Calculated properties

crystal, symmetry, system, experimental value, functional, result
Cu4Pt5IrTe11I4, C2/m, -, -, r2SCAN+rVV10, atomic volume 26.5 Å^3/atom
KNH2, P2_1/m, -, density 1.64 g/cm³ (298 K), vdW-DF3-opt2, ρ 1.78 g/cm^3; ΔE vs. competing phases -79 meV/atom
Zn13InAsS13, R3, (3-2-18) surface, -, r²SCAN, E_surf 0.55 J m-2
Cu2HgSnTe4, I-42m, -, -, r2SCAN+rVV10, atomic volume 29.7 Å^3/atom
ScInP2, P3m1, -, -, r2SCAN+rVV10, theoretical electronic band gap 0.86 eV
Pt7ZnGa4, P4mm, -, -, r²SCAN, atomic volume 14.7 Å^3/atom
Sc2CrO6, I-42m, -, -, r²SCAN, ρ 3.81 g/cm^3; ΔE vs. competing phases 45 meV/atom; E_coh 6.06 eV atom⁻¹
Al2GeO5, Cc, F_i, -, "the study of a defect (r2SCAN, against HSE06's band edges)", "E_f(defect) at EF = (EV + EC)/2 for the most favorable chemical potentials 4.71 eV; F_i formation energy (EF at midgap, elemental F reference) 1.48 eV"
Cu2S, I4_132, -, Cu2S (phase not stated): band gap 1.2 eV, HSE06, theoretical electronic band gap 0.90 eV
TiSi2N4, P6_3/mmc, -, -, r²SCAN, atomic volume 10.5 Å^3/atom
monoclinic HfO2, -, -, -, "derived from HSE06, and from the study of self-trapping (r2SCAN, with the carrier's self-interaction removed), with any spin-orbit correction", "theoretical electron polaron level relative to the valence band maximum, with any spin-orbit correction to Eg 4.92 eV"
Na3(OH)Te, R3m, (12-32) surface, -, r2SCAN+rVV10, E_surf 0.47 J m-2